Calculations on ScIn(BO3)2 (space group R-3) (at 600 K) with DFT-r2SCAN yield a lattice thermal conductivity within one 100 nm grain (a) of 5.3 W/(m K), a lattice thermal conductivity within one 100 nm grain (b) of 5.3 W/(m K) and a lattice thermal conductivity within one 100 nm grain (c) of 3.8 W/(m K).

With r2SCAN+rVV10, we obtain for Ba2P7I (space group P21/m) (at 300 K) a lattice thermal conductivity within one 100 nm grain (a) of 1.1 W/(m K), a lattice thermal conductivity within one 100 nm grain (b) of 1.1 W/(m K) and a lattice thermal conductivity within one 100 nm grain (c) of 1.0 W/(m K).

Calculations on Sr3BCNCl2 (space group Pnma) (at 600 K) with DFT-r2SCAN yield a lattice thermal conductivity within one 100 nm grain (a) of 0.50 W/(m K), a lattice thermal conductivity within one 100 nm grain (b) of 1.4 W/(m K) and a lattice thermal conductivity within one 100 nm grain (c) of 0.75 W/(m K).

Calculations on rhombohedral La2CoMnO6 (600 K) with r2SCAN+U yield a lattice thermal conductivity within one 100 nm grain (a) of 1.4 W/(m K), a lattice thermal conductivity within one 100 nm grain (b) of 1.4 W/(m K) and a lattice thermal conductivity within one 100 nm grain (c) of 1.5 W/(m K).

With r2SCAN+U, we obtain for AlMoO4 (space group #65) (600 K) a lattice thermal conductivity within one 100 nm grain (a) of 7.9 W/(m K), a lattice thermal conductivity within one 100 nm grain (b) of 6.2 W/(m K) and a lattice thermal conductivity within one 100 nm grain (c) of 8.9 W/(m K).

With DFT-r2SCAN, we obtain for CaCuP2O7 (space group #14) (600 K) a lattice thermal conductivity within one 100 nm grain (a) of 1.3 W/(m K), a lattice thermal conductivity within one 100 nm grain (b) of 1.9 W/(m K) and a lattice thermal conductivity within one 100 nm grain (c) of 1.7 W/(m K).

With r2SCAN+U, we obtain for Co2Mn3O8 (space group #31) (300 K) a lattice thermal conductivity within one 100 nm grain (a) of 12 W/(m K), a lattice thermal conductivity within one 100 nm grain (b) of 12 W/(m K) and a lattice thermal conductivity within one 100 nm grain (c) of 5.1 W/(m K).

With DFT-r2SCAN, we obtain for BaYF5 (space group #15) (300 K) a lattice thermal conductivity within one 100 nm grain (a) of 2.4 W/(m K), a lattice thermal conductivity within one 100 nm grain (b) of 1.3 W/(m K) and a lattice thermal conductivity within one 100 nm grain (c) of 2.2 W/(m K).

Calculations on Cs2Pt3Se4 (space group #69) (300 K) with r2SCAN+rVV10 yield a lattice thermal conductivity within one 100 nm grain (a) of 2.2 W/(m K), a lattice thermal conductivity within one 100 nm grain (b) of 2.1 W/(m K) and a lattice thermal conductivity within one 100 nm grain (c) of 0.35 W/(m K).

Calculations on NaAsS2 (space group #14) (300 K) with DFT-r2SCAN yield a lattice thermal conductivity within one 100 nm grain (a) of 1.1 W/(m K), a lattice thermal conductivity within one 100 nm grain (b) of 0.91 W/(m K) and a lattice thermal conductivity within one 100 nm grain (c) of 2.8 W/(m K).

Calculations on ordered MoSe0.5S1.5 (space group #156) (300 K) with r2SCAN+rVV10 yield a lattice thermal conductivity within one 100 nm grain (a) of 33 W/(m K), a lattice thermal conductivity within one 100 nm grain (b) of 33 W/(m K) and a lattice thermal conductivity within one 100 nm grain (c) of 0.52 W/(m K).

With DFT-r2SCAN, we obtain for ZnTeO4 (space group #13) (300 K) a lattice thermal conductivity within one 100 nm grain (a) of 4.2 W/(m K), a lattice thermal conductivity within one 100 nm grain (b) of 3.6 W/(m K) and a lattice thermal conductivity within one 100 nm grain (c) of 4.9 W/(m K).

With DFT-r2SCAN, we obtain for Na2HgO2 (space group #139) (600 K) a lattice thermal conductivity within one 100 nm grain (a) of 1.9 W/(m K), a lattice thermal conductivity within one 100 nm grain (b) of 1.9 W/(m K) and a lattice thermal conductivity within one 100 nm grain (c) of 3.0 W/(m K).

With r2SCAN+rVV10, we obtain for MgIn4SnSe8 (space group #160) (300 K) (remark: metallic, and in good metals electrons carry most of the heat; the lattice part leaves out scattering by electrons, so may be too high) a lattice thermal conductivity within one 100 nm grain (a) of 0.91 W/(m K), a lattice thermal conductivity within one 100 nm grain (b) of 0.91 W/(m K) and a lattice thermal conductivity within one 100 nm grain (c) of 0.89 W/(m K).

Calculations on YAlSe3 (space group #6) (600 K) with r2SCAN+rVV10 yield a lattice thermal conductivity within one 100 nm grain (a) of 0.38 W/(m K), a lattice thermal conductivity within one 100 nm grain (b) of 1.5 W/(m K) and a lattice thermal conductivity within one 100 nm grain (c) of 0.53 W/(m K).

With r2SCAN+U, we obtain for 8H hexagonal perovskite Ba2CrTaO6 (300 K) a lattice thermal conductivity within one 100 nm grain (a) of 3.9 W/(m K), a lattice thermal conductivity within one 100 nm grain (b) of 3.9 W/(m K) and a lattice thermal conductivity within one 100 nm grain (c) of 3.5 W/(m K).

Calculations on CsAgPSe3 (space group #14) (300 K) with r2SCAN+rVV10 yield a lattice thermal conductivity within one 100 nm grain (a) of 0.47 W/(m K), a lattice thermal conductivity within one 100 nm grain (b) of 0.31 W/(m K) and a lattice thermal conductivity within one 100 nm grain (c) of 0.35 W/(m K).

Calculations on NiGa2S4 (space group #5) (600 K) with DFT-r2SCAN yield a lattice thermal conductivity within one 100 nm grain (a) of 1.4 W/(m K), a lattice thermal conductivity within one 100 nm grain (b) of 1.5 W/(m K) and a lattice thermal conductivity within one 100 nm grain (c) of 1.9 W/(m K).

With DFT-r2SCAN, we obtain for MgCd3O4 (space group Cmmm) (at 300 K) a lattice thermal conductivity within one 100 nm grain (a) of 3.2 W/(m K), a lattice thermal conductivity within one 100 nm grain (b) of 2.9 W/(m K) and a lattice thermal conductivity within one 100 nm grain (c) of 3.4 W/(m K).

With r2SCAN+rVV10, we obtain for CuPS4 (space group #15) (300 K) a lattice thermal conductivity within one 100 nm grain (a) of 4.8 W/(m K), a lattice thermal conductivity within one 100 nm grain (b) of 0.44 W/(m K) and a lattice thermal conductivity within one 100 nm grain (c) of 0.60 W/(m K).

With r2SCAN+U, we obtain for ilmenite-type ZnMnO3 (600 K) a lattice thermal conductivity within one 100 nm grain (a) of 4.2 W/(m K), a lattice thermal conductivity within one 100 nm grain (b) of 4.2 W/(m K) and a lattice thermal conductivity within one 100 nm grain (c) of 2.7 W/(m K).

Calculations on Zn(IO3)2 (space group P21) (at 600 K) with DFT-r2SCAN yield a lattice thermal conductivity within one 100 nm grain (a) of 1.1 W/(m K), a lattice thermal conductivity within one 100 nm grain (b) of 0.69 W/(m K) and a lattice thermal conductivity within one 100 nm grain (c) of 1.1 W/(m K).

Calculations on monoclinic ZnAs2 (600 K) with DFT-r2SCAN yield a lattice thermal conductivity within one 100 nm grain (a) of 2.3 W/(m K), a lattice thermal conductivity within one 100 nm grain (b) of 2.3 W/(m K) and a lattice thermal conductivity within one 100 nm grain (c) of 3.3 W/(m K).

With r2SCAN+rVV10, we obtain for AgGaSe2 (space group P-4m2) (at 300 K) a lattice thermal conductivity within one 100 nm grain (a) of 1.2 W/(m K), a lattice thermal conductivity within one 100 nm grain (b) of 1.2 W/(m K) and a lattice thermal conductivity within one 100 nm grain (c) of 0.62 W/(m K).